{"compound": "NaCl-type LaN", "method": "MACE-MPA-0 (machine-learned potential)", "longitudinal speed of sound in a polycrystal [km/s]": 5.499, "transverse speed of sound in a polycrystal [km/s]": 3.007, "elastic Debye temperature [K]": 376.7, "experimental value": "Debye temperature 300 K (B1, calorimetric, computed per mole of metal atoms, not per mole of all atoms, low-temperature specific heat)"}
{"compound": "triclinic AgBiNb4O12", "space_group": "P-1", "method": "DFT (PBE)", "volume [Å³/atom]": 18}
{"compound": "SnO", "system": "isolated sheet, ε_biax = +2% in plane", "method": "DFT (PBE)", "electron affinity [eV]": 2.5}
{"compound": "β-MoGe2", "method": "rSCAN", "remark": "doubtful: it includes the strain energy of another functional's geometry", "formation energy [eV/atom]": -0.1}